First-principles data

## H interstitial near the Si(111) interface with SiO2, 1.2 Å into the amorphous SiO2 from interface 2, bonded to 1 O at charge +1, bonded to 1 Si at charge -1
r2SCAN results
remark: one site in one model; shallow levels aren't counted; a stable charge may be missing
preferred charge state for a Fermi level at the Si valence-band edge: 1 e
stable charge state at the Si CBM: -1 e

## diamond cubic silicon, F-C pair (F_i–C_i), in its lowest form at each charge
r2SCAN results
lowest of the three principal elastic dipole components, charge -1, Fermi level pinned to the VBM (positive = lattice dilation): -0.8 eV
intermediate principal double-force moment of the defect (elastic dipole, positive = expansive), charge -1, Fermi level at the top of the valence band: 6.9 eV
largest principal elastic dipole component, q = -1, Fermi level referenced to and set at the VBM (positive sign for lattice dilation): 19.3 eV

## gas-phase dissociation SnMe3(SiMe3)⁻ → SnMe2(SiMe3) + CH3⁻
ωB97M-V//ωB97X-D3(BJ) results
remark: not checked against measurements; the ion is at best metastable
fragmentation energy at 0 K: 2.22 eV

## 1,3-cyclohexadiene adsorbed on α-cristobalite SiO2(101) with 4.9 single silanols per nm², coverage 0.61 per nm², intact
r2SCAN+rVV10 results
d_min(C_ads···H_surf), nonbonded: 2.16 Å